{"compound": "N on O's site in amorphous InGaZnO4 of low density (5.24 g/cm³)", "system": "at an O site originally bonded to Ga at 1.86 Å, Ga at 1.88 Å, Zn at 2.04 Å", "method": "DD-PBE0", "remark": "a learned potential made the glass; not checked against measurements, and a related check on crystals missed; a single hole may be bound too weakly; one site in one model", "effective two-electron correlation energy (U_eff) [eV]": 0.77}